{"compound": "rutile TiO2", "space_group": "P42/mnm", "system": "interstitial H next to interstitial H, charge +1, spin 1/2, about C1 symmetry, nucleus: H with 1 O at 0.98 Å and 1 Ti at 2.38 Å, part of the defect, 3.06 Å from the atom with the most spin", "method": "r²SCAN on HSE06 geometries", "remark": "this charge is never the stable one", "isotropic ¹H HFCC a_iso [MHz]": 0.07, "T(¹H) (A∥ = A_iso + 2T) [MHz]": 1.37, "integrated spin magnetization in the atom's Voronoi volume [electrons]": 0.000}
{"compound": "4H-SiC", "system": "nearest-neighbor Hᵢ–Hᵢ pair, 4H polytype, charge -1, spin 1/2, about C1 symmetry, nucleus: H with 4 Si at 1.79 to 1.83 Å, part of the defect, 3.81 Å from the atom with the most spin", "method": "r²SCAN on HSE06 geometries", "remark": "this charge is never the stable one", "isotropic ¹H HFCC a_iso [MHz]": 25.9, "T(¹H) (A∥ = A_iso + 2T) [MHz]": 1.07, "integrated spin magnetization in the atom's Voronoi volume [electrons]": 0.012}
{"compound": "α-quartz SiO₂", "space_group": "P3₂21", "system": "nearest-neighbor Hᵢ–Hᵢ pair, charge -1, spin 1/2, about C2 symmetry, nucleus: H with 1 H at 1.39 Å and 1 Si at 1.63 Å, part of the defect and with the most spin, mean of 2 alike", "method": "PBEsol on HSE06 geometries", "remark": "this charge is never the stable one", "isotropic ¹H HFCC a_iso [MHz]": 602, "T(¹H) (A∥ = A_iso + 2T) [MHz]": 5.82, "integrated spin magnetization in the atom's Voronoi volume [electrons]": 0.381}
{"compound": "hexagonal BN", "system": "nearest-neighbor Hᵢ–V_B pair, at the measured lattice, charge 0, spin 1, about C2v symmetry, nucleus: H with 1 N at 1.02 Å, part of the defect, 1.96 Å from the atom with the most spin", "method": "PBEsol on HSE06 geometries", "isotropic ¹H HFCC a_iso [MHz]": 3.03, "T(¹H) (A∥ = A_iso + 2T) [MHz]": 9.55, "integrated spin magnetization in the atom's Voronoi volume [electrons]": 0.091}
{"compound": "B1 MgO", "system": "nearest-neighbor Hᵢ–V_Mg pair, charge +1, spin 1, about Cs symmetry, nucleus: H with 1 O at 0.98 Å, part of the defect, 3.14 Å from the atom with the most spin", "method": "r²SCAN on HSE06 geometries", "remark": "HSE06, which gave the structure, may spread the hole too far", "isotropic ¹H HFCC a_iso [MHz]": 0.09, "T(¹H) (A∥ = A_iso + 2T) [MHz]": 1.36, "integrated spin magnetization in the atom's Voronoi volume [electrons]": -0.003}
{"compound": "monoclinic ZrO₂", "system": "nearest-neighbor Hᵢ–Hᵢ pair, charge +1, spin 1/2, about C1 symmetry, nucleus: H with 1 O at 0.98 Å and 1 Zr at 2.39 Å, part of the defect, 2.39 Å from the atom with the most spin", "method": "r²SCAN on HSE06 geometries", "remark": "this charge is never the stable one", "isotropic ¹H HFCC a_iso [MHz]": 6.70, "T(¹H) (A∥ = A_iso + 2T) [MHz]": 1.99, "integrated spin magnetization in the atom's Voronoi volume [electrons]": 0.010}
{"compound": "diamond cubic Si", "space_group": "Fd3̄m", "system": "nearest-neighbor Hᵢ–Feᵢ pair, charge +2, spin 3/2, about Cs symmetry, nucleus: H with 2 Si at 1.59 to 1.60 Å, part of the defect, 3.39 Å from the atom with the most spin", "method": "PBEsol on HSE06 geometries", "isotropic ¹H HFCC a_iso [MHz]": 0.99, "T(¹H) (A∥ = A_iso + 2T) [MHz]": 1.18, "integrated spin magnetization in the atom's Voronoi volume [electrons]": -0.004}
{"compound": "zinc-blende Si₀.₅Ge₀.₅", "system": "Hᵢ defect, an ordered alloy, charge 0, spin 1/2, about C3v symmetry, nucleus: H with 1 Si at 1.58 Å, part of the defect, 4.33 Å from the atom with the most spin", "method": "HSE", "remark": "this charge is never the stable one; probably depends on the cell's size; sensitive to the k-mesh; rough, as it's sensitive to the k-mesh", "isotropic ¹H HFCC a_iso [MHz]": 111, "T(¹H) (A∥ = A_iso + 2T) [MHz]": 0.04}
{"compound": "HfO2", "space_group": "Pca21", "system": "interstitial H next to interstitial H, charge +1, spin 1/2, about C1 symmetry, nucleus: H with 1 O at 1.04 Å and 2 Hf at 2.30 to 2.50 Å, part of the defect and with the most spin", "method": "DD-PBE0 on HSE06 geometries", "remark": "this charge is never the stable one; the electron may be partly the host's own", "isotropic ¹H HFCC a_iso [MHz]": 47.2, "T(¹H) (A∥ = A_iso + 2T) [MHz]": 21.4, "integrated spin magnetization in the atom's Voronoi volume [electrons]": 0.272}
{"compound": "α-Al₂O₃", "system": "Hᵢ defect, charge 0, spin 1/2, about S6 symmetry, nucleus: H with 2 Al at 1.93 Å and 6 O at 2.03 Å, part of the defect and with the most spin", "method": "r²SCAN on HSE06 geometries", "remark": "this charge is never the stable one", "isotropic ¹H HFCC a_iso [MHz]": 1444, "T(¹H) (A∥ = A_iso + 2T) [MHz]": 8.51, "integrated spin magnetization in the atom's Voronoi volume [electrons]": 0.655}
{"compound": "cubic C", "space_group": "Fd3̄m", "system": "nearest-neighbor Hᵢ–V_C pair, charge -2, spin 1/2, about Cs symmetry, nucleus: H with 1 C at 1.10 Å, part of the defect, 1.96 Å from the atom with the most spin", "method": "HSE", "isotropic ¹H HFCC a_iso [MHz]": 0.73, "T(¹H) (A∥ = A_iso + 2T) [MHz]": -7.24, "integrated spin magnetization in the atom's Voronoi volume [electrons]": 0.045, "local p-channel spin population (PAW-sphere projection) [electrons]": 0.001}
{"compound": "α-GaN", "system": "nearest-neighbor Hᵢ–V_N pair, charge +1, spin 1/2, about Cs symmetry, nucleus: H with 2 Ga at 1.79 Å, part of the defect, 2.5 Å from the atom with the most spin", "method": "DD-PBE0 on HSE06 geometries", "remark": "this charge is never the stable one", "isotropic ¹H HFCC a_iso [MHz]": 116, "T(¹H) (A∥ = A_iso + 2T) [MHz]": 6.36, "integrated spin magnetization in the atom's Voronoi volume [electrons]": 0.157}
{"compound": "zircon-type HfSiO₄", "system": "nearest-neighbor Hᵢ–V_O pair, charge -2, spin 1/2, about C1 symmetry, nucleus: H with 2 Hf at 1.86 to 2.02 Å, 1 Si at 2.01 Å and 1 O at 2.11 Å, part of the defect, 1.86 Å from the atom with the most spin", "method": "HSE", "isotropic ¹H HFCC a_iso [MHz]": -11.2, "T(¹H) (A∥ = A_iso + 2T) [MHz]": -5.97, "integrated spin magnetization in the atom's Voronoi volume [electrons]": 0.122, "atomic s spin population ρs (PAW sphere) [electrons]": -0.003, "local p-channel spin population (PAW-sphere projection) [electrons]": 0.002}
{"compound": "sinoite (Si₂N₂O)", "system": "nearest-neighbor Hᵢ–Hᵢ pair, charge +1, spin 1/2, about C1 symmetry, nucleus: H with 1 H at 1.52 Å, part of the defect and with the most spin", "method": "HSE", "remark": "this charge is never the stable one", "isotropic ¹H HFCC a_iso [MHz]": 1360, "T(¹H) (A∥ = A_iso + 2T) [MHz]": 3.97, "integrated spin magnetization in the atom's Voronoi volume [electrons]": 0.754, "atomic s spin population ρs (PAW sphere) [electrons]": 0.364, "local p-channel spin population (PAW-sphere projection) [electrons]": 0.001}
{"compound": "hexagonal La2O3", "space_group": "P-3m1", "system": "interstitial H next to interstitial H, charge -1, spin 1/2, about C2 symmetry, nucleus: H with 6 O at 2.46 to 2.47 Å and 6 La at 2.71 to 2.77 Å, part of the defect and with the most spin", "method": "HSE", "remark": "this charge is never the stable one", "isotropic ¹H HFCC a_iso [MHz]": 1163, "T(¹H) (A∥ = A_iso + 2T) [MHz]": 2.34, "integrated spin magnetization in the atom's Voronoi volume [electrons]": 0.657, "atomic s spin population ρs (PAW sphere) [electrons]": 0.311}
{"compound": "bixbyite In2O3", "space_group": "Ia-3", "system": "interstitial F next to interstitial H, charge +1, spin 1/2, about C1 symmetry, nucleus: H with 1 O at 0.98 Å, part of the defect, 7.44 Å from the atom with the most spin", "method": "PBEsol on HSE06 geometries", "remark": "the defect's images may have set the spin's place", "isotropic ¹H HFCC a_iso [MHz]": -0.03, "T(¹H) (A∥ = A_iso + 2T) [MHz]": 0.39, "integrated spin magnetization in the atom's Voronoi volume [electrons]": 0.000}
{"compound": "β-Si₃N₄", "system": "nearest-neighbor Hᵢ–Si_N pair, charge +1, spin 1/2, on the N site with 3 Si at a mean 1.74 Å, about Cs symmetry, nucleus: H with 1 Si at 1.47 Å, part of the defect, 1.47 Å from the atom with the most spin", "method": "PBEsol on HSE06 geometries", "remark": "this charge is never the stable one", "isotropic ¹H HFCC a_iso [MHz]": -12.3, "T(¹H) (A∥ = A_iso + 2T) [MHz]": 3.49, "integrated spin magnetization in the atom's Voronoi volume [electrons]": 0.003}
{"compound": "alpha-quartz GeO₂", "system": "nearest-neighbor Hᵢ–V_O pair, charge 0, spin 1/2, about C1 symmetry, nucleus: H with 1 O at 0.98 Å, part of the defect, 3.39 Å from the atom with the most spin", "method": "PBEsol on HSE06 geometries", "remark": "this charge is never the stable one", "isotropic ¹H HFCC a_iso [MHz]": -0.96, "T(¹H) (A∥ = A_iso + 2T) [MHz]": -1.65, "integrated spin magnetization in the atom's Voronoi volume [electrons]": 0.004}
{"compound": "wurtzite AlN", "space_group": "P6₃mc", "system": "nearest-neighbor Hᵢ–O_N pair, charge +1, spin 1/2, about Cs symmetry, nucleus: H with 3 Al at 1.96 to 2.02 Å and 3 N at 2.08 to 2.14 Å, part of the defect and with the most spin", "method": "HSE", "remark": "this charge is never the stable one", "isotropic ¹H HFCC a_iso [MHz]": 1110, "T(¹H) (A∥ = A_iso + 2T) [MHz]": 2.60, "integrated spin magnetization in the atom's Voronoi volume [electrons]": 0.528, "atomic s spin population ρs (PAW sphere) [electrons]": 0.291, "local p-channel spin population (PAW-sphere projection) [electrons]": 0.002}
{"compound": "tetragonal SrTiO₃", "space_group": "I4/mcm", "system": "nearest-neighbor Hᵢ–V_Sr pair, charge 0, spin 1/2, about C1 symmetry, nucleus: H with 1 O at 0.97 Å, part of the defect, 3.6 Å from the atom with the most spin", "method": "DD-PBE0 on HSE06 geometries", "remark": "this charge is never the stable one; some of the distortion may be the host's own", "isotropic ¹H HFCC a_iso [MHz]": 0.00, "T(¹H) (A∥ = A_iso + 2T) [MHz]": 1.38, "integrated spin magnetization in the atom's Voronoi volume [electrons]": 0.000}
{"compound": "monoclinic ordered Hf₀.₅Zr₀.₅O₂", "space_group": "Pc", "system": "nearest-neighbor Hᵢ–Hᵢ pair, polar orthorhombic phase, Hf and Zr in alternate (001) planes, charge -1, spin 1/2, about C1 symmetry, nucleus: H with 1 H at 0.82 Å, 2 Zr at 2.10 to 2.53 Å and 1 Hf at 2.31 Å, part of the defect, 2.1 Å from the atom with the most spin", "method": "PBEsol on HSE06 geometries", "remark": "this charge is never the stable one", "isotropic ¹H HFCC a_iso [MHz]": 140, "T(¹H) (A∥ = A_iso + 2T) [MHz]": 8.12, "integrated spin magnetization in the atom's Voronoi volume [electrons]": 0.144}
{"compound": "InGaZnO4", "space_group": "P2/m", "system": "interstitial F next to interstitial H, Ga and Zn ordered in rows, charge +1, spin 1/2, about C1 symmetry, nucleus: H with 1 O at 0.97 Å, part of the defect, 5.74 Å from the atom with the most spin", "method": "HSE", "remark": "a lower, rearranged state exists", "isotropic ¹H HFCC a_iso [MHz]": -0.07, "T(¹H) (A∥ = A_iso + 2T) [MHz]": 0.83, "integrated spin magnetization in the atom's Voronoi volume [electrons]": 0.000}